Simulation summary

- zinc cluster (n = 2) on a bare NiAl(110) substrate, lowest-energy structure found, unreacted with the surface: r²SCAN+rVV10 (remark: this method missed its lab check) energy gain per atom on clustering of isolated adatoms (positive if clustering is favourable) 0.02 eV, single-atom removal energy, referenced to an isolated adatom on the surface 0.04 eV, energy per atom above the bulk-metal reference 0.15 eV, mean adsorption energy per atom relative to free atoms (positive = exothermic) 1.54 eV
- a 5-atom Zn cluster on hydroxylated monoclinic HfO2(-111), with 2.3 terminal OH and 2.3 bridging OH per nm², lowest form found, unreacted with the surface: r²SCAN+rVV10 (remark: this method missed its lab check) energy gain per atom on clustering of isolated adatoms (positive if clustering is favourable) 0.28 eV, single-atom removal energy, referenced to an isolated adatom on the surface 0.58 eV, energy per atom above the bulk-metal reference 0.94 eV, mean adsorption energy per atom relative to free atoms (positive = exothermic) 0.75 eV, dissociation energy into adsorbed 3-atom and 2-atom clusters 1.05 eV
- cluster of 4 Fe atoms on pristine, unpassivated wurtzite ZnO(10-10), lowest-energy structure found, unreacted with the surface: rev-vdW-DF2 (remark: the same calculation in r2SCAN+rVV10 missed its lab check; the flat form isn't level) energy gain per atom on clustering of isolated adatoms (positive if clustering is favourable) 0.92 eV, energy per atom above the bulk-metal reference 1.69 eV, mean adsorption energy per atom relative to free atoms (positive = exothermic) 3.34 eV
- a 2-atom Ta cluster on α-cristobalite SiO2(101) with 2.4 OSiMe3 and 2.4 OH per nm², lowest form found, unreacted with the surface: rev-vdW-DF2 (remark: the same calculation in r2SCAN+rVV10 missed its lab check; an atom lies within the surface; may include a change of the surface itself; rests on an intact structure that is metastable against reacting with the surface; the flat form isn't level) energy gain per atom on clustering of isolated adatoms (positive if clustering is favourable) 2.50 eV, single-atom removal energy, referenced to an isolated adatom on the surface 5.00 eV
- Mg 4-mer on Si(111) with a complete CH3 termination of one CH3 on every top Si atom, lowest-energy structure found, unreacted with the surface: HSE06+D3(BJ)//r²SCAN+rVV10 (remark: the same calculation in r2SCAN+rVV10 missed its lab check) energy gain per atom on clustering of isolated adatoms (positive if clustering is favourable) 0.26 eV, mean adsorption energy per atom relative to free atoms (positive = exothermic) 0.48 eV, dissociation energy into adsorbed 2-atom and 2-atom clusters 0.70 eV
- 4-atom Mo nanocluster on adsorbate-free beta-Si3N4(0001), lowest-energy structure found, unreacted with the surface: r²SCAN+rVV10 (remark: this method missed its lab check; an atom lies within the surface; the intact adatom is only metastable; the surface is metastable, as it has a lower form) energy gain per atom on clustering of isolated adatoms (positive if clustering is favourable) -0.11 eV